Computed values

formula  symmetry  theory  result
LaMg$_2$Bi$_2$ intermetallic  P$\bar{3}$m1  r2SCAN+rVV10  plasma frequency along a 3.89 eV; plasma frequency along b 3.89 eV; plasma frequency along c 1.14 eV; highest plasma frequency of any direction 3.89 eV
Ag$_3$Sn intermetallic  I4/mmm  r2SCAN+rVV10  plasma frequency along a 7.30 eV; plasma frequency along b 7.30 eV; plasma frequency along c 6.54 eV; highest plasma frequency of any direction 7.30 eV
YReC2  P63/mmc  r2SCAN meta-GGA  plasma frequency along a 3.22 eV; plasma frequency along b 3.22 eV; plasma frequency along c 0.30 eV
KTa$_2$RuTe$_3$ (potassium tantalum ruthenium telluride)  P2$_1$/m  r2SCAN meta-GGA  plasma frequency along a 0.36 eV; plasma frequency along b 2.60 eV; plasma frequency along c 0.32 eV; ratio of the highest to the middle plasma frequency in r2SCAN 6.4
Sr$_2$TiTaO$_6$ (strontium titanium tantalum oxide)  Fm$\bar{3}$m  r2SCAN+rVV10  plasma frequency along a 3.58 eV; plasma frequency along b 3.58 eV; plasma frequency along c 3.58 eV; highest plasma frequency of any direction 3.58 eV
HgCdZn intermetallic  P3m1  r2SCAN+rVV10  plasma frequency along a 8.81 eV; plasma frequency along b 8.81 eV; plasma frequency along c 9.10 eV; highest plasma frequency of any direction 9.10 eV
Rb$_6$PdH$_2$ (rubidium palladium hydride)  C2/m  r2SCAN+rVV10  plasma frequency along a 1.83 eV; plasma frequency along b 1.78 eV; plasma frequency along c 2.53 eV; highest plasma frequency of any direction 2.54 eV
Pb$_3$SbTe$_2$  P$\bar{3}$m1  r2SCAN+rVV10  plasma frequency along a 4.30 eV; plasma frequency along b 4.30 eV; plasma frequency along c 3.78 eV; highest plasma frequency of any direction 4.30 eV
HfGeSi  Cmcm  r2SCAN+rVV10  plasma frequency along a 4.03 eV; plasma frequency along b 2.17 eV; plasma frequency along c 3.88 eV; highest plasma frequency of any direction 4.03 eV
Ta$_4$GeSi$_7$  P3$_2$12  r2SCAN meta-GGA  plasma frequency along a 2.88 eV; plasma frequency along b 2.88 eV; plasma frequency along c 3.88 eV
YTe2  P4/nmm  r2SCAN meta-GGA  plasma frequency along a 6.02 eV; plasma frequency along b 6.02 eV; plasma frequency along c 0.26 eV
Y$_4$SbTe$_3$  Pm$\bar{3}$m  r2SCAN+rVV10  plasma frequency along a 4.97 eV; plasma frequency along b 4.97 eV; plasma frequency along c 4.97 eV; highest plasma frequency of any direction 4.97 eV
CsTi$_3$Te$_3$ (cesium titanium telluride)  P6$_3$/m  r2SCAN+rVV10  plasma frequency along a 0.53 eV; plasma frequency along b 0.53 eV; plasma frequency along c 1.91 eV; highest plasma frequency 1.91 eV; ratio of the highest to the middle plasma frequency 3.6
In4Ga  I4/m  r2SCAN+rVV10  plasma frequency along a 9.91 eV; plasma frequency along b 9.91 eV; plasma frequency along c 9.74 eV; highest plasma frequency of any direction 9.91 eV
SnBi$_2$Sb$_2$ (tin bismuth antimonide)  R$\bar{3}$m  r2SCAN+rVV10  plasma frequency along a 9.28 eV; plasma frequency along b 9.28 eV; plasma frequency along c 9.55 eV; highest plasma frequency of any direction 9.55 eV
Ag$_4$Sn intermetallic  I4/m  r2SCAN+rVV10  plasma frequency along a 6.76 eV; plasma frequency along b 6.76 eV; plasma frequency along c 6.68 eV; highest plasma frequency of any direction 6.76 eV
ZnInN$_2$ (zinc indium nitride)  I$\bar{4}$2d  r2SCAN+rVV10  plasma frequency along a 4.17 eV; plasma frequency along b 4.17 eV; plasma frequency along c 4.52 eV; highest plasma frequency of any direction 4.52 eV
Ca$_2$AsS  R$\bar{3}$m  r2SCAN meta-GGA  plasma frequency along a 3.90 eV; plasma frequency along b 3.90 eV; plasma frequency along c 0.22 eV
Zn$_2$GaAl intermetallic  R$\bar{3}$m  r2SCAN+rVV10  plasma frequency along a 9.43 eV; plasma frequency along b 9.43 eV; plasma frequency along c 9.90 eV; highest plasma frequency of any direction 9.90 eV
Ag$_2$HgCd$_2$ intermetallic  I4/mmm  r2SCAN+rVV10  plasma frequency along a 8.17 eV; plasma frequency along b 8.17 eV; plasma frequency along c 7.99 eV; highest plasma frequency of any direction 8.17 eV
Bi2OF3  Pn-3m  r2SCAN+rVV10  plasma frequency along a 3.15 eV; plasma frequency along b 3.15 eV; plasma frequency along c 3.15 eV; highest plasma frequency of any direction 3.15 eV
Ba$_2$HfTaO$_6$ (barium hafnium tantalum oxide)  Fm$\bar{3}$m  r2SCAN+rVV10  plasma frequency along a 3.62 eV; plasma frequency along b 3.62 eV; plasma frequency along c 3.62 eV; highest plasma frequency of any direction 3.62 eV
Zr$_5$NCl$_3$  P$\bar{3}$m1  r2SCAN meta-GGA  plasma frequency along a 2.02 eV; plasma frequency along b 2.02 eV; plasma frequency along c 0.01 eV
KIn$_3$Cl$_6$ (potassium indium chloride)  Pmc2$_1$  r2SCAN+rVV10  plasma frequency along a 2.68 eV; plasma frequency along b 2.34 eV; plasma frequency along c 2.55 eV; highest plasma frequency of any direction 2.68 eV